Simulation summary

[r2SCAN+rVV10] NaBr·H2O (Pmma): c-axis electron effective mass = 0.36 m0, electron mass parallel to the a-axis = 0.41 m0, b-axis electron effective mass = 0.42 m0
[r²SCAN] K3SmGa3B12S12I (P6322): electron eff. mass (ab plane) = 4.0 m0, c-axis electron effective mass = 0.41 m0
[r²SCAN] Lu2O2(O2) (C2/m): electron effective mass me* at 25° from c = 2.4 m0, b-axis electron effective mass = 4.6 m0, mn* at 25° to the bc-plane normal = 5.1 m0
[r²SCAN] AgZnGaS3 (Cm): b-axis electron effective mass = 0.18 m0, effective electron mass at 18° to the a direction = 0.21 m0, electron effective mass at 18° from c* = 0.23 m0
[r2SCAN+rVV10] C3H10CaCl2N2O4 (P-1): c-axis electron effective mass = 4.8 m0, mn* at 16° to the bc-plane normal = 7.9 m0, electron effective mass at 17° from the normal to the ac plane = 35 m0
[r2SCAN+rVV10] rubidium lanthanum actinium telluride (Rb3LaAc2Te6) (C2/m): electron effective mass at 3° from c* = 0.66 m0, electron effective mass perpendicular to that direction = 0.50 m0
[r²SCAN] Ba2Zn2SbAsF2 (P4mm): electron eff. mass (ab plane) = 0.13 m0, c-axis electron effective mass = 5.2 m0
[r²SCAN] LiP4N7 (Pmn21): c-axis electron effective mass = 0.65 m0, electron mass parallel to the a-axis = 3.4 m0, b-axis electron effective mass = 4.3 m0
[r2SCAN+rVV10] potassium silver rhodium bromide (K2AgRhBr6) (P-3m1): electron eff. mass (ab plane) = 0.71 m0, c-axis electron effective mass = 5.7 m0
[r2SCAN+rVV10] C22H10Cl4N2 (P-1): effective electron mass at 13° to the a direction = 1.6 m0, electron effective mass at 14° from the normal to the ac plane = 3.9 m0, electron effective mass at 14° from c* = 12 m0
[r2SCAN+U] KCr3O8 (C2/m): b-axis electron effective mass = 2.5 m0, electron effective mass along an axis tilted 18 degrees from [10−1] = 7.6 m0, electron effective mass at 21° from c* = 15 m0
[r2SCAN+rVV10] KHCO3 (P21/c): mn* at 3° to the bc-plane normal = 1.6 m0, electron effective mass perpendicular to that direction = 0.68 m0
[r²SCAN] K2B12F12·2H2O (P21/c): b-axis electron effective mass = 0.74 m0, electron effective mass me* at 16° from c = 0.75 m0, mn* at 16° to the bc-plane normal = 0.80 m0
[r²SCAN] strontium rhodium oxide (Sr2RhO5) (Pnma): electron mass parallel to the a-axis = 2.5 m0, c-axis electron effective mass = 14 m0, b-axis electron effective mass = 22 m0
[r2SCAN+rVV10] CsAg2IBr2 (P21/m): electron effective mass along an axis tilted 2 degrees from [10−1] = 0.36 m0, electron effective mass along an axis tilted 5 degrees from [101] = 0.43 m0, b-axis electron effective mass = 0.46 m0
[r2SCAN+U] NiMn2Fe3(PO4)6 (P1): electron effective mass along an axis tilted 21 degrees from [011] = 1.9 m0, electron effective mass along an axis tilted 6 degrees from [01−1] = 2.8 m0, effective electron mass at 22° to the a direction = 4.3 m0
[r²SCAN] Sc(SO4)(OH) (C2/c): b-axis electron effective mass = 1.9 m0, mn* at 11° to the bc-plane normal = 2.3 m0, electron effective mass me* at 11° from c = 4.6 m0
[r2SCAN+rVV10] rubidium thallium indium chloride (Rb2TlInCl4) (P2/m): b-axis electron effective mass = 0.46 m0, c-axis electron effective mass = 0.46 m0, effective mass of electrons normal to the (100) plane = 0.64 m0
[r²SCAN] LiBaBO3 (P21/c): electron effective mass at 4° from c* = 0.63 m0, effective electron mass at 4° to the a direction = 1.0 m0, b-axis electron effective mass = 1.3 m0
[r2SCAN+rVV10] C14H19NO (P21): electron mass parallel to the a-axis = 2.5 m0
[r²SCAN] strontium plutonium oxide (SrPu2O8) (C2/m): b-axis electron effective mass = 1.4 m0
[r2SCAN+rVV10] C15H11NO4 (P-1): electron effective mass at 15° from c* = 2.4 m0, effective electron mass at 14° to the a direction = 3.2 m0, me* at 15° from b = 13 m0
[r²SCAN] calcium magnesium fluoride (CaMgF4) (Cmc21): b-axis electron effective mass = 0.61 m0, c-axis electron effective mass = 0.68 m0, electron mass parallel to the a-axis = 0.68 m0
[r2SCAN+rVV10] silver copper indium telluride (AgCuIn2Te4) (I-42m): electron eff. mass (ab plane) = 0.055 m0, c-axis electron effective mass = 0.056 m0